First-principles data

When LiZrIrGe (F-43m) is calculated with PBEsol, the lowest Γ-point phonon frequency excluding acoustic modes (imaginary reported as negative) is 162.3 cm⁻¹, the average lattice thermal conductivity at room temperature is 10.10 W m⁻¹ K⁻¹ and the directionally averaged lattice thermal conductivity at room temperature without isotope scattering is 10.43 W m⁻¹ K⁻¹. We ran HSE06 on CsPSSe2 (Immm) and found that its lowest Γ-point phonon frequency excluding acoustic modes (imaginary reported as negative) is 28.97 cm⁻¹. When Lu2BiSbO6 (R3) is calculated with PBEsol, the lowest Γ-point phonon frequency excluding acoustic modes (imaginary reported as negative) is 72.94 cm⁻¹, the average ε∞ is 5.093, the n_avg (long-wavelength limit, mean over directions) is 2.257 and the Δn (ne − no) is -0.053. When CrS (P63/mmc) (on the lattice of CrSe) is calculated with r2SCAN, the lowest Γ-point phonon frequency excluding acoustic modes (imaginary reported as negative) is 82.63 cm⁻¹. We ran r2SCAN on Lu7InO12 (Pm) (at the lattice parameters of Sc7InO12) and found that its lowest Γ-point phonon frequency excluding acoustic modes (imaginary reported as negative) is 69.88 cm⁻¹, its average ε∞ is 4.710 and its n_avg (long-wavelength limit, mean over directions) is 2.170. When In2N (I41/amd) is calculated with PBEsol, the lowest Γ-point phonon frequency excluding acoustic modes (imaginary reported as negative) is -77.89 cm⁻¹. We ran PBEsol on Ru6ZnSi (P4/mmm) (at the lattice parameters of Fe6ZnSi) (remark: doubtful: it relaxed to a cell whose proportions differ from the given one's by over 8%) and found that its lowest Γ-point phonon frequency excluding acoustic modes (imaginary reported as negative) is -110.9 cm⁻¹. We ran PET-MAD-S 1.6 (machine-learned potential) on chalcopyrite CdSiAs2 (I-42d) (-1% biaxial strain in the (100) plane) and found that its lowest Γ-point phonon frequency excluding acoustic modes (imaginary reported as negative) is 51.76 cm⁻¹. When NaSr2AcTe2Se2 (P2/m) ([010] axis strained uniaxially by +1%) is calculated with r2SCAN, the lowest Γ-point phonon frequency excluding acoustic modes (imaginary reported as negative) is 44.97 cm⁻¹, the average ε∞ is 5.257 and the n_avg (long-wavelength limit, mean over directions) is 2.293. When Ca4Pt2FeNiN2 (I4/mmm) (+1.6% biaxial strain in the (001) plane, other dimensions held) is calculated with MACE-MPA-0 (machine-learned potential), the lowest Γ-point phonon frequency excluding acoustic modes (imaginary reported as negative) is 29.18 cm⁻¹. We ran PET-OMat-S (machine-learned potential) on Pd4Mg3Al (I4/mmm) and found that its lowest Γ-point phonon frequency excluding acoustic modes (imaginary reported as negative) is 96.15 cm⁻¹. We ran PET-MAD-S 1.6 (machine-learned potential) on CuAgGeS2Te (Cm) (+1.5% biaxial strain parallel to (010)) and found that its lowest Γ-point phonon frequency excluding acoustic modes (imaginary reported as negative) is 40.61 cm⁻¹. When chalcopyrite CdSnP2 (I-42d) (+1.5% [110]/[001] shear strain) is calculated with HSE06, the lowest Γ-point phonon frequency excluding acoustic modes (imaginary reported as negative) is 62.47 cm⁻¹. When Cs3SO4H (P-43m) is calculated with PBEsol+D3, the lowest Γ-point phonon frequency excluding acoustic modes (imaginary reported as negative) is -37.33 cm⁻¹. When SrGa2SiN4 (I-42m) is calculated with r2SCAN, the lowest Γ-point phonon frequency excluding acoustic modes (imaginary reported as negative) is 183.3 cm⁻¹, the average lattice thermal conductivity at room temperature is 16.15 W m⁻¹ K⁻¹, the basal-plane (⊥ c) lattice thermal conductivity at room temperature is 18.38 W m⁻¹ K⁻¹, the phonon thermal conductivity along the c-axis at room temperature is 11.71 W m⁻¹ K⁻¹ and the directionally averaged lattice thermal conductivity at room temperature without isotope scattering is 16.36 W m⁻¹ K⁻¹. We ran PBEsol on Mg2Cd2ZnSe5 (Imm2) and found that its lowest Γ-point phonon frequency excluding acoustic modes (imaginary reported as negative) is 37.01 cm⁻¹. When Cd3SnSe4 (I-42m) is calculated with HSE06, the lowest Γ-point phonon frequency excluding acoustic modes (imaginary reported as negative) is 38.21 cm⁻¹. When Y2CrN (R-3m) (+3% biaxial strain parallel to (0001)) is calculated with HSE06, the lowest Γ-point phonon frequency excluding acoustic modes (imaginary reported as negative) is 72.46 cm⁻¹. When LaBiGa2O6 (R3) is calculated with r2SCAN, the lowest Γ-point phonon frequency excluding acoustic modes (imaginary reported as negative) is 90.37 cm⁻¹. We ran r2SCAN on ScBr2I (Cmcm) and found that its lowest Γ-point phonon frequency excluding acoustic modes (imaginary reported as negative) is 22.14 cm⁻¹, its average ε∞ is 4.138 and its n_avg (long-wavelength limit, mean over directions) is 2.034. We ran r2SCAN on BaPO3 (C2/m) and found that its lowest Γ-point phonon frequency excluding acoustic modes (imaginary reported as negative) is -342.0 cm⁻¹. We ran r2SCAN on K4AgCl5 (R-3m) and found that its lowest Γ-point phonon frequency excluding acoustic modes (imaginary reported as negative) is 40.40 cm⁻¹, its average ε∞ is 2.542, its n_avg (long-wavelength limit, mean over directions) is 1.595 and its Δn (ne − no) is -0.044. We ran PBEsol on Sn2AsTe (R-3m) and found that its lowest Γ-point phonon frequency excluding acoustic modes (imaginary reported as negative) is 59.45 cm⁻¹. We ran optB88-vdW on B8 AlAs (+1.2% biaxial strain parallel to (0001)) and found that its lowest Γ-point phonon frequency excluding acoustic modes (imaginary reported as negative) is 114.5 cm⁻¹.